Crystal	Symmetry	System	Theory	⁶⁹Ga quadrupolar coupling constant C$_Q$ [MHz]	Spin-up minus spin-down electron count in the atom's Voronoi cell [electrons]
wurtzite GaN	P63mc	In on Ga's site next to Li on Ga's site, charge -1, spin 1/2, about Cs symmetry, nucleus: Ga with 4 N at 1.93 to 1.96 Å, 1.94 Å from the atom with the most spin, mean of 2 alike	r2SCAN on HSE06 geometries	14.6	-0.006
beta-Ga$_2$O$_3$	-	Zr–Ca defect pair (ZrGa–CaGa), charge +1, spin 1/2, on the Ga site with 6 O at a mean 2.00 Å and the Ga site with 6 O at a mean 2.00 Å, about C1 symmetry, nucleus: Ga with 6 O at 1.94 to 2.08 Å, 4.35 Å from the atom with the most spin	PBEsol on HSE06 geometries	11.6	0.000